Simulation summary

We ran DFT (PBE) on tetragonal V$_{5}$Co$_{4}$As$_{4}$ [I4/m, #87] and found that its largest atomic spin magnetic moment is 0.930 μ_B.

We ran HSE06 hybrid DFT on rhombohedral SrTi$_{2}$HfO$_{6}$ [R32, #155] and found that its largest atomic spin magnetic moment is 0.632 μ_B.

When cubic Gd$_{3}$Co$_{6}$Ge$_{2}$ [Im$\bar{3}$m, #229] is calculated with PBE+U, the largest atomic spin magnetic moment is 7.010 μ_B.

When tetragonal Sr$_{5}$Mn$_{2}$InO$_{10}$ [I4/mmm, #139] is calculated with PBE+U, the largest atomic spin magnetic moment is 3.530 μ_B.

When hexagonal BaVSe3 [P63/mmc] (+1% biaxial strain in the (0001) plane) is calculated with DFT (PBE) (remark: doubtful: the k-mesh, or the interpolation on it, may be too coarse), the largest atomic spin magnetic moment is 1.001 μ_B.

We ran HSE06 hybrid DFT on trigonal Cu$_{2}$MnN$_{2}$ [P$\bar{3}$m1, #164] and found that its largest atomic spin magnetic moment is 2.714 μ_B.

We ran r2SCAN meta-GGA on triclinic NiZn$_{2}$V$_{6}$O$_{18}$ [P$\bar{1}$, #2] and found that its largest atomic spin magnetic moment is 1.630 μ_B.

When tetragonal BaMnSn$_{2}$ [I4/mmm, #139] is calculated with HSE03, the largest atomic spin magnetic moment is 4.122 μ_B.

When monoclinic InCr$_{2}$VO$_{8}$ [C2/m, #12] is calculated with r2SCAN meta-GGA, the largest atomic spin magnetic moment is 1.620 μ_B.

We ran HSE06 hybrid DFT on an isolated sheet of VCrCl$_{6}$ and found that its largest atomic spin magnetic moment is 2.763 μ_B.

We ran PBE+U on orthorhombic K$_{2}$Ag$_{3}$FeO$_{4}$ [Ibam, #72] and found that its largest atomic spin magnetic moment is 4.120 μ_B.

When orthorhombic HfVTi$_{2}$O$_{8}$ [Cmm2, #35] is calculated with HSE06 hybrid DFT, the largest atomic spin magnetic moment is 0.805 μ_B.

When tetragonal La$_{2}$FeAlO$_{6}$ [P4/mmm, #123] is calculated with DFT (PBEsol) (remark: doubtful), the largest atomic spin magnetic moment is 2.067 μ_B.

When orthorhombic copper cobaltite [Imma, #74] is calculated with PBE+U, the largest atomic spin magnetic moment is 2.540 μ_B.

We ran PBE+U on monoclinic Ba$_{3}$Fe$_{2}$Si$_{4}$O$_{14}$ [C2, #5] and found that its largest atomic spin magnetic moment is 4.280 μ_B.

We ran DFT (PBE) on LaGdO2S [P3m1] (+3% uniaxial strain along [11-20]) and found that its largest atomic spin magnetic moment is 6.773 μ_B, its strain energy E$_{s}$ is 5.982 meV per atom and its tension-positive uniaxial stress is 3.529 GPa.

When a sheet of MnCl3 (on the lattice of TiCl3) is calculated with DFT (PBEsol), the largest atomic spin magnetic moment is 3.657 μ_B.

When orthorhombic TiV$_{3}$O$_{8}$ [Pmm2, #25] is calculated with PW91, the largest atomic spin magnetic moment is 1.023 μ_B.

We ran DFT (PBE) on tetragonal chromium mononitride [I4/mmm, #139] (at 2.5 gigapascals) and found that its largest atomic spin magnetic moment is 2.039 μ_B. In the lab, CrN (phase not stated) at ambient pressure shows an ordered moment of 2.36 μB (for Cr, 4.2 K, low-temperature distorted phase, neutron diffraction).

When BaBe2FeO4 [P-62c] is calculated with PBE+U, the largest atomic spin magnetic moment is 3.700 μ_B.

We ran r2SCAN meta-GGA on FeCoSb2O8 [Imm2] and found that its largest atomic spin magnetic moment is 4.100 μ_B.

When hexagonal Y$_{2}$MnFeO$_{6}$ [P$\bar{6}$m2, #187] is calculated with HSE06 hybrid DFT (remark: not the ground state), the largest atomic spin magnetic moment is 3.872 μ_B.

We ran PBEsol+U on monoclinic sodium ferrite [C2/m, #12] (biaxial ε$_{∥}$ = +2%, (001) plane) and found that its largest atomic spin magnetic moment is 4.137 μ_B. In experiments on unstrained NaFeO2 (β, Pna21), the ordered moment is 4.2 μB (for Fe, 290 K).

We ran LDA+U on trigonal barium nickel tantalate [P$\bar{3}$m1, #164] and found that its largest atomic spin magnetic moment is 1.792 μ_B.